Simulation summary

- V3Al3O8 [R3m]: r2SCAN total magnetic moment per atom 0.00 μB per atom